the reaction Ru(CH2CHCH2)2(cod)* → Ru(CH2CHCH2)(CH2CCH2)(cod)* + H* on Ru(0001) precovered with 7.5 CO per nm², 1.59 nm² cell, cod: 1,5-cyclooctadiene / rev-vdW-DF2 (remark: this method missed its lab check on clean surfaces' barriers) / activation barrier relative to the adsorbed reactant 0.49 eV